With DFT (PBEsol), we obtain for SnHgS2 (P-1) a Debye temperature from elastic constants of 185.9 K.
With DFT (PBEsol), we obtain for SrTaNO2 (I4cm) a Debye temperature from elastic constants of 506.6 K.
Calculations on Ca2In3 (Fdd2) with DFT (PBEsol) yield a Debye temperature from elastic constants of 235.4 K.
Calculations on ordered Hf2Ni2AlSb0.5As0.5 (I-4) with DFT (r2SCAN) yield a Debye temperature from elastic constants of 382.9 K.
With EAM (force field), we obtain for Fe6Co2Pt (Immm) a Debye temperature from elastic constants of 411.9 K.
Calculations on HfTi2Pt2NiAl3 (Amm2) with PET-OMat-S (machine-learned potential) yield a Debye temperature from elastic constants of 354.7 K.
With DFT (r2SCAN), we obtain for Cs2InBr2Cl3 (Fmm2) a Debye temperature from elastic constants of 111.3 K.
With SevenNet-0 (machine-learned potential), we obtain for Hf3WPd4Si4 (Pm) a Debye temperature from elastic constants of 274.2 K.
With DFT (PBEsol), we obtain for ordered KAlSe0.5S0.5Te (C2) a Debye temperature from elastic constants of 179.8 K.
With EAM (force field), we obtain for Pd8Ni3Pt (P1) a Debye temperature from elastic constants of 284.4 K.
With PET-OMat-S (machine-learned potential), we obtain for Ba3NiRu2Ir3Sb6 (F222) a Debye temperature from elastic constants of 188.3 K.
With PET-OMat-S (machine-learned potential), we obtain for Dy2IrRu3Si4 (C222) a Debye temperature from elastic constants of 395.9 K.